Simulation summary

PET-OMat-S (machine-learned potential) run on AgRhS2 (R-3m) finished: elastic constant C44 = 9.10 GPa, isotropic Poisson ratio (VRH) = 0.376
PET-OMAD-S (machine-learned potential) run on Cd3LiPt4 (I4/mmm) finished: elastic constant C44 = 67.13 GPa, isotropic Poisson ratio (VRH) = 0.351, longitudinal acoustic velocity (polycrystalline average) = 3.782 km/s, transverse sound velocity v_t of the polycrystalline aggregate = 1.810 km/s, Debye temperature (elastic) = 240.9 K
PET-OMat-S+D3(BJ) (machine-learned potential) run on ordered SrSe0.8Te0.2 (I4/m) finished: elastic constant C44 = 19.16 GPa, isotropic Poisson ratio (VRH) = 0.228, longitudinal acoustic velocity (polycrystalline average) = 4.053 km/s, transverse sound velocity v_t of the polycrystalline aggregate = 2.405 km/s, Debye temperature (elastic) = 251.5 K
PET-OMat-S (machine-learned potential) run on GaRh2Ti (I4/mmm) finished: elastic constant C44 = 93.38 GPa, isotropic Poisson ratio (VRH) = 0.315, longitudinal acoustic velocity (polycrystalline average) = 5.694 km/s, transverse sound velocity v_t of the polycrystalline aggregate = 2.957 km/s, Debye temperature (elastic) = 405.2 K
SevenNet-l3i5 (machine-learned potential) run on Ga2Ni4ScY (P-6m2) finished: elastic constant C44 = 36.47 GPa, isotropic Poisson ratio (VRH) = 0.350, longitudinal acoustic velocity (polycrystalline average) = 5.029 km/s, transverse sound velocity v_t of the polycrystalline aggregate = 2.413 km/s, Debye temperature (elastic) = 323.9 K
PET-OMAD-S (machine-learned potential) run on Ag2LaZn4 (I4/mmm) finished: elastic constant C44 = 14.97 GPa, isotropic Poisson ratio (VRH) = 0.343, longitudinal acoustic velocity (polycrystalline average) = 3.826 km/s, transverse sound velocity v_t of the polycrystalline aggregate = 1.871 km/s, Debye temperature (elastic) = 241.0 K
GGA-PBEsol run on AgNaSe (P6_3/mmc) finished: elastic constant C44 = 11.45 GPa, isotropic Poisson ratio (VRH) = 0.331, longitudinal acoustic velocity (polycrystalline average) = 3.214 km/s, transverse sound velocity v_t of the polycrystalline aggregate = 1.615 km/s, Debye temperature (elastic) = 192.6 K
MACE-MPA-0 (machine-learned potential) run on Co3Mo2Pt (P-6m2) finished: elastic constant C44 = 51.04 GPa, isotropic Poisson ratio (VRH) = 0.369, longitudinal acoustic velocity (polycrystalline average) = 5.007 km/s, transverse sound velocity v_t of the polycrystalline aggregate = 2.283 km/s, Debye temperature (elastic) = 324.2 K
PET-OMat-S+D3(BJ) (machine-learned potential) run on Ba3Se2Te (P-3m1) finished: elastic constant C44 = 29.58 GPa, isotropic Poisson ratio (VRH) = 0.262, longitudinal acoustic velocity (polycrystalline average) = 3.511 km/s, transverse sound velocity v_t of the polycrystalline aggregate = 1.994 km/s, Debye temperature (elastic) = 196.0 K
PET-OMAD-S (machine-learned potential) run on Ag2CuTaTe4 (P-42m) finished: elastic constant C44 = 11.62 GPa, isotropic Poisson ratio (VRH) = 0.272, longitudinal acoustic velocity (polycrystalline average) = 2.357 km/s, transverse sound velocity v_t of the polycrystalline aggregate = 1.319 km/s, Debye temperature (elastic) = 141.8 K
MACE-MPA-0 (machine-learned potential) run on Ga3Ir2NiTi3 (P-62m) finished: elastic constant C44 = 76.36 GPa, isotropic Poisson ratio (VRH) = 0.307, longitudinal acoustic velocity (polycrystalline average) = 4.829 km/s, transverse sound velocity v_t of the polycrystalline aggregate = 2.548 km/s, Debye temperature (elastic) = 345.9 K
SevenNet-l3i5 (machine-learned potential) run on Ga7P6Sb (R3m) finished: elastic constant C44 = 30.59 GPa, isotropic Poisson ratio (VRH) = 0.282, Vickers hardness H_V from an empirical formula = 5.204 GPa, longitudinal acoustic velocity (polycrystalline average) = 5.140 km/s, transverse sound velocity v_t of the polycrystalline aggregate = 2.833 km/s, Debye temperature (elastic) = 335.6 K
PET-OMat-S (machine-learned potential) run on Sb2TaTi5 (P-4m2) finished: elastic constant C44 = 18.46 GPa, isotropic Poisson ratio (VRH) = 0.369, longitudinal acoustic velocity (polycrystalline average) = 4.557 km/s, transverse sound velocity v_t of the polycrystalline aggregate = 2.075 km/s, Debye temperature (elastic) = 266.1 K
SevenNet-0 (machine-learned potential) run on AgNiSb2 (P-3m1) finished: elastic constant C44 = 18.18 GPa, isotropic Poisson ratio (VRH) = 0.395, longitudinal acoustic velocity (polycrystalline average) = 3.711 km/s, transverse sound velocity v_t of the polycrystalline aggregate = 1.549 km/s, Debye temperature (elastic) = 188.5 K
HSE run on HfNi3 (Pm-3m) finished: elastic constant C44 = 95.19 GPa, isotropic Poisson ratio (VRH) = 0.297, longitudinal acoustic velocity (polycrystalline average) = 5.184 km/s, transverse sound velocity v_t of the polycrystalline aggregate = 2.787 km/s, Debye temperature (elastic) = 397.8 K
SevenNet-0 (machine-learned potential) run on CoNiP4W2 (P-3m1) finished: elastic constant C44 = 87.90 GPa, isotropic Poisson ratio (VRH) = 0.400, longitudinal acoustic velocity (polycrystalline average) = 4.961 km/s, transverse sound velocity v_t of the polycrystalline aggregate = 2.022 km/s, Debye temperature (elastic) = 286.3 K